Simulation summary

cubic BN, Zn(i) defect, neutral / r²SCAN + T-matrix and Boltzmann transport (remark: this method missed its lab check) / defect density required to reduce the lattice thermal conductivity by 10% at 300 K: 1.6e+18 per cm³ / defect density required to reduce the lattice thermal conductivity by 50% at 300 K: 2.6e+19 per cm³
diamond cubic Si (Fd-3m), W on Si's site, charge -1, 1 unpaired electron, no free-carrier scattering / HSE06 (partly with r²SCAN force constants) + T-matrix and Boltzmann transport (remark: the same calculation in r2SCAN missed its lab check on dopants that give free carriers; leaves out scattering by the defect's spin or reorientation; from a small supercell, whose images affect the defect strongly; the force constants are rough) / defect density required to reduce the lattice thermal conductivity by 10% at 300 K: 1.5e+18 per cm³ / defect density required to reduce the lattice thermal conductivity by 50% at 300 K: 3.5e+19 per cm³
rutile SnO2, Be(Sn) defect, charge -2, Be relaxed off the site, no free-carrier scattering, averaged over directions / PBEsol (partly with r²SCAN force constants) + T-matrix and Boltzmann transport (remark: the same calculation in r2SCAN missed its lab check on dopants that give free carriers; the defect's scattering is probably a little low) / defect density required to reduce the lattice thermal conductivity by 10% at 300 K: 1.1e+19 per cm³ / defect density required to reduce the lattice thermal conductivity by 50% at 300 K: 1.5e+20 per cm³
cubic AlSb, Na(Al) defect, charge -2, no free-carrier scattering / r²SCAN + T-matrix and Boltzmann transport (remark: this method missed its lab check on dopants that give free carriers; the defect's scattering is probably a little low) / defect density required to reduce the lattice thermal conductivity by 10% at 300 K: 1.7e+18 per cm³ / defect density required to reduce the lattice thermal conductivity by 50% at 300 K: 2.6e+19 per cm³
cubic InP (F-43m), Na(i) defect, charge +1, no free-carrier scattering / r²SCAN + T-matrix and Boltzmann transport (remark: this method missed its lab check on dopants that give free carriers; the defect's scattering is probably a little low) / defect density required to reduce the lattice thermal conductivity by 10% at 300 K: 8.3e+18 per cm³ / defect density required to reduce the lattice thermal conductivity by 50% at 300 K: 1.3e+20 per cm³
zinc-blende GaP (F-43m), Cr(Ga) defect, charge -1, 4 unpaired electrons, no free-carrier scattering / r²SCAN + T-matrix and Boltzmann transport (remark: this method missed its lab check on dopants that give free carriers; the defect's scattering is probably a little low; leaves out scattering by the defect's spin or reorientation; rough, as its electronic state depends on the k-points) / defect density required to reduce the lattice thermal conductivity by 10% at 300 K: 5e+17 per cm³ / defect density required to reduce the lattice thermal conductivity by 50% at 300 K: 1.1e+19 per cm³